Computed values

Neutral V_H (site 3 of 3) in monoclinic MnC6N6H8O2 [C2/m, No. 12] (46-atom supercell, elemental reference states) was studied in rVV10, where its energy of formation equals 2.06 eV.

Within PET-OMat-S (machine-learned potential), a neutral Li interstitial in TiRuSi [Pnma] (24-atom cell, from the pure elements) is found to have an energy of formation of 2.23 eV.

Within LAK, neutral Al_Pt in tetragonal Al2PdPtCa [P4/nmm, No. 129] (40-atom supercell, elemental reference states) (remark: doubtful: it includes the strain energy of another functional's geometry) is found to have an energy of formation of 2.71 eV.

Neutral V_Hf in orthorhombic HfAg2Cs2Se4 [C222, No. 21] (36-atom supercell, elemental reference states) was studied in GGA-PBEsol, where its energy of formation equals 6.48 eV.

Within MACE-MPA-0+D3(BJ) (machine-learned potential), neutral V_As (site 2 of 2) in orthorhombic ordered GaAs0.75Sb0.25 [Pmm2, No. 25] (32-atom supercell, elemental reference states) is found to have an energy of formation of 2.29 eV.

A neutral P-on-In antisite in InGa3P3As [Amm2] (32-atom cell, from the pure elements) was studied in AM05 (remark: doubtful: it includes the strain energy of another functional's geometry), where its energy of formation equals 2.17 eV.

Neutral V_C in rhombohedral ZnHf2C [R-3m, No. 166] (28-atom supercell, elemental reference states) was studied in GGA-PBEsol, where its energy of formation equals 3.04 eV.

Within PET-OMAD-S (machine-learned potential), neutral V_Nb (site 2 of 5) in tetragonal RhMoNb14 [P4/mmm, No. 123] (32-atom supercell, elemental reference states) is found to have an energy of formation of 2.18 eV.